Calculated properties

Task: estimate the HSE06 hybrid DFT result for the Re_{Ti} defect in rutile O₂Ti (space group P4₂/mnm, tetragonal) (overall spin moment 3 μB when the defect charge is 0, 4 μB when it is -1) (remark: the spin is unsure; depends on the cell's size).
Answer: ΔQ (0/-1) 1.82 amu^½ Å and max. atomic displacement, 0/-1 0.10 Å

Task: estimate the HSE06 hybrid DFT result for the (Va_{O} + Zr_{Si}) complex in alpha-quartz O₂Si (overall spin moment 1 μB when the defect charge is +1, 0 μB when it is 0) (remark: one charge is never the lowest (negative U)).
Answer: ΔQ (+1/0) 2.41 amu^½ Å and max. atomic displacement, +1/0 0.30 Å

Q: What does HSE06 hybrid DFT give for H interstitial near the a-SiO₂/β-Ga₂O₃(2̄01) interface (5.2 Å into the β-Ga2O3 from interface 1, bonded to 1 O at charge +1, bonded to 1 Ga at charge -1) (remark: one site in one model; its depth differs with its charge; this method missed its lab check; includes rebonding)?
A: The ΔQ (+1/-1) is 7.5 amu^½ Å.

Task: estimate the HISS result for Nb on Hf's site next to interstitial H in monoclinic HfO2 (space group P21/c) (net spin 0 μB at charge +2 and 1 μB at charge +1, in a metastable form at charge +1) (remark: the pair isn't bound at some charges).
Answer: ΔQ (+2/+1) 1.31 amu^½ Å and max. atomic displacement, +2/+1 0.11 Å

Q: What does HISS give for Cd on Ti's site in tetragonal SrTiO3 (space group I4/mcm) (net spin 1 μB at charge +1 and 0 μB at charge 0, in a metastable form at charge 0) (remark: depends on the cell's size; may include a distortion of the host itself)?
A: The ΔQ (+1/0) is 3.55 amu^½ Å and the max. atomic displacement, +1/0 is 0.41 Å.

Task: estimate the DD-r2SCAN result for Re on Al's site in wurtzite AlN (space group P63mc) (net spin 4 μB at charge 0 and 5 μB at charge -1, in a metastable form at charge 0).
Answer: ΔQ (0/-1) 3.50 amu^½ Å and max. atomic displacement, 0/-1 0.26 Å

Q: What does r2SCAN meta-GGA give for the (Hᵢ + O_{N}) complex in β-N₄Si₃ (N site with Si coordination number 3 and average bond distance 1.73 Å, supercell moment 0 μB for charge +2, 1 μB for charge +1) (remark: one charge is never the lowest (negative U); the pair isn't bound at some charges)?
A: The ΔQ (+2/+1) is 3.15 amu^½ Å and the max. atomic displacement, +2/+1 is 0.51 Å.

Q: What does DD-r2SCAN give for interstitial W in alpha-Al2O3 (space group R-3c) (net spin 1 μB at charge +3 and 2 μB at charge +2, in a metastable form at charge +3) (remark: one charge is never the lowest (negative U); the same atoms are lower as another defect)?
A: The ΔQ (+3/+2) is 0.99 amu^½ Å and the max. atomic displacement, +3/+2 is 0.10 Å.

Task: estimate the HSE06 hybrid DFT result for Sb on Si's site in Si2N2O (space group Cmc21) (net spin 1 μB at charge -2 and 0 μB at charge -3, in a metastable form at charge -2) (remark: one charge is never the lowest (negative U); the same atoms are lower as another defect).
Answer: ΔQ (-2/-3) 3.10 amu^½ Å and max. atomic displacement, -2/-3 0.48 Å

Task: estimate the HISS result for the (Cl_{C} + As_{Si}) complex in 4H-CSi (on the hexagonal C and hexagonal Si sites, net moment 0 μB at charge 0 and 1 μB at charge -1) (remark: depends on the cell's size).
Answer: ΔQ (0/-1) 1.49 amu^½ Å and max. atomic displacement, 0/-1 0.26 Å

Q: What does HSE06 hybrid DFT give for Sn on Ga's site next to a vacancy of In in InGaZnO4 (space group P2/m) (with its cations ordered, on the In site with 6 O neighbours at a mean 2.19 Å, net spin 1 μB at charge -1 and 0 μB at charge -2) (remark: the same atoms are lower as another defect)?
A: The ΔQ (-1/-2) is 2.92 amu^½ Å and the max. atomic displacement, -1/-2 is 0.18 Å.

Task: estimate the DD-r2SCAN result for the C_{O} defect in bixbyite In₂O₃ (space group Ia3̄, cubic) (overall spin moment 1 μB when the defect charge is +3, 0 μB when it is +2) (remark: it has rearranged away from the named sites; a lower state was found; one charge is never the lowest (negative U)).
Answer: ΔQ (+3/+2) 6.92 amu^½ Å and max. atomic displacement, +3/+2 0.57 Å